DFT-r2SCAN predicts that Ga$_8$Zn$_2$Cu$_3$ (P2/m, #10) has a nearest-neighbour Cu–Ga distance of 2.50 angstrom and a nearest-neighbour Zn–Ga distance of 2.52 angstrom. DFT-r2SCAN gives Y3Mg4Rh4 (Immm) a nearest-neighbour Mg–Rh distance of 2.63 angstrom and a nearest-neighbour Y–Rh distance of 2.85 angstrom. r2SCAN+rVV10 gives monoclinic SrRhPdBi2 (P21/m, no. 11) a nearest-neighbour Rh–Bi distance of 2.69 angstrom, a nearest-neighbour Pd–Bi distance of 2.71 angstrom and a nearest-neighbour Sr–Rh distance of 3.23 angstrom. DFT-r2SCAN gives RuCoLa$_2$Si$_2$ (P-4m2, #115) a nearest-neighbour Co–Si distance of 2.37 angstrom, a nearest-neighbour Ru–Si distance of 2.37 angstrom and a nearest-neighbour La–Co distance of 3.08 angstrom. r2SCAN+rVV10 gives Ba4PNI2 (P2/m) a nearest-neighbour Ba–N distance of 2.80 angstrom, a nearest-neighbour Ba–P distance of 3.11 angstrom and a nearest-neighbour Ba–I distance of 3.57 angstrom. DFT-r2SCAN predicts that Ca5CuAu2 (Pbam) has a nearest-neighbour Ca–Cu distance of 2.86 angstrom and a nearest-neighbour Ca–Au distance of 3.09 angstrom. DFT-r2SCAN predicts that Ru$_6$WV$_5$ (P2/m, #10) has a nearest-neighbour V–Ru distance of 2.53 angstrom and a nearest-neighbour W–Ru distance of 2.65 angstrom. r2SCAN+rVV10 predicts that rhombohedral Tb7IrBr12 (R-3, no. 148) has a nearest-neighbour Tb–Ir distance of 2.66 angstrom and a nearest-neighbour Tb–Br distance of 2.82 angstrom. DFT-r2SCAN gives Co$_3$ScGeC (P6/mmm, #191) a nearest-neighbour Co–C distance of 1.92 angstrom, a nearest-neighbour Co–Ge distance of 2.40 angstrom, a nearest-neighbour Sc–Co distance of 2.80 angstrom and a nearest-neighbour Sc–Ge distance of 2.88 angstrom. DFT-r2SCAN predicts that AgSrAs (P2$_1$/m, #11) has a nearest-neighbour Ag–As distance of 2.76 angstrom and a nearest-neighbour Sr–As distance of 3.11 angstrom. DFT-r2SCAN predicts that Ir$_2$FeCa$_2$ (Immm, #71) has a nearest-neighbour Fe–Ir distance of 2.50 angstrom and a nearest-neighbour Ca–Ir distance of 3.05 angstrom. r2SCAN+rVV10 gives C$_{18}$H$_{16}$N$_2$O (P-1, #2) a nearest-neighbour C–H distance of 1.08 angstrom, a nearest-neighbour C–O distance of 1.23 angstrom, a nearest-neighbour C–N distance of 1.33 angstrom and a minimum C–C interatomic distance of 1.35 angstrom. r2SCAN+U gives MnPb$_5$Sb$_2$O$_{11}$ (Cmcm, #63) a nearest-neighbour Sb–O distance of 1.96 angstrom, a nearest-neighbour Mn–O distance of 2.24 angstrom and a nearest-neighbour Pb–O distance of 2.31 angstrom. r2SCAN+rVV10 predicts that PdBa$_2$As$_3$ (Fmmm, #69) has a minimum As–As interatomic distance of 2.44 angstrom, a nearest-neighbour Pd–As distance of 2.44 angstrom and a nearest-neighbour Ba–As distance of 3.25 angstrom. DFT-r2SCAN predicts that MoZrSi (Pmmn, #59) has a nearest-neighbour Mo–Si distance of 2.57 angstrom and a nearest-neighbour Zr–Si distance of 2.77 angstrom. r2SCAN+rVV10 gives CsRbAgP (Ama2) a nearest-neighbour Ag–P distance of 2.44 angstrom, a nearest-neighbour Rb–P distance of 3.54 angstrom and a nearest-neighbour Cs–Rb distance of 3.60 angstrom.